Formula  Symmetry  Functional  Result
cavoite (CaO7V3)  -  r2SCAN+U  mass density 3.53 g/cm^3; E_hull (compound itself excluded from the hull) -1 meV atom⁻¹
NbReO6 (niobium rhenium oxide)  P1, no. 1  r2SCAN+rVV10  mass density 5.95 g/cm^3; cohesive energy Ec 6.18 eV atom⁻¹
Li-Co-Al compound Li2CoAl3  P-3m1, no. 164  r2SCAN  mass density 3.31 g/cm^3; cohesive energy Ec 3.34 eV atom⁻¹; DOS at EF 0.37 per eV per atom
SbBO3  P21/c  PBEsol  mass density 4.20 g/cm^3
BF4NO2  I-4, no. 82  optB86b-vdW  mass density 1.92 g/cm^3; E_hull (compound itself excluded from the hull) 41 meV atom⁻¹
Li2FeO3 (lithium iron oxide)  Immm, no. 71  r2SCAN+U  mass density 3.91 g/cm^3; E_hull (compound itself excluded from the hull) 36 meV atom⁻¹; DOS at EF 0.10 per eV per atom
GeLi2MgO4  C2/m, no. 12  PBEsol  mass density 4.16 g/cm^3
Ho-Cu-Ag-In compound HoCuAgIn  P4/nmm, no. 129  r2SCAN  mass density 9.77 g/cm^3; DOS at EF 0.322 per eV per atom